First-principles data

## amorphous GeSe2, reaction Ge-Se + HF → Ge-F + H-Se of one molecule with one Ge-Se bond, at one 2.38 Å bond picked as typical, with the attacked Ge bonded to 4 Se, and the leaving Se to 2 Ge at an angle of 80° to the bond
PBE0-D3(BJ) on r²SCAN+rVV10 geometries results
remark: not checked against measurements; a learned potential made the glass
reactant complex energy with respect to the isolated molecule and the empty glass: -0.29 eV

## a-SiO2 with OH:Si = 1:6 (Si36O75H6 cell), reaction Si-O + H2S → Si-SH + H-O of one molecule with one Si-O bond, attack on Si bonded to 4 O, cleaving one typical 1.61 Å bond to O that bridges 2 Si at 156°
PBE0-D3(BJ) on r²SCAN+rVV10 geometries results
remark: not checked against measurements; the glass is a bond-switching model
reactant complex energy with respect to the isolated molecule and the empty glass: -0.20 eV